## gas-phase dissociation Mo(C4H6)(CO)4 → Mo(CO)4 + 1,3-C4H6, ligand: butadiene
r2SCAN-D4//ωB97X-D3(BJ) results
remark: not checked against measurements
bond dissociation energy (BDE) at 0 K: 2.02 eV

## bare Cu(111), reaction [C6H6N]* + Hf(OiPr)4 → OiPr* + [C6H6N]Hf(OiPr)3 (Hf(OiPr)4 = tetraisopropoxohafnium) at a full inhibitor layer of aniline (bound by aniline → C6H6N* + ½ H2; 5.4 per nm²), 1.48 nm² cell
rev-vdW-DF2//r2SCAN+rVV10 results
remark: not checked against measurements; a surface atom is drawn up, over an unknown barrier
reaction energy to the adsorbed products, relative to the separated reactants: 0.69 eV
net reaction energy with reactants and products at infinite separation: 2.14 eV